BaSrZn$_4$AlSn$_3$ (I2$_1$2$_1$2$_1$) by r²SCAN+SOC (remark: doubtful: it includes the strain energy of another functional's geometry) -> enthalpy of mixing ΔH$_{mix}$ from the P$\bar{4}$m2 end members Ba$_2$Zn$_4$AlSn$_3$ and Sr$_2$Zn$_4$AlSn$_3$ 3.659 meV/atom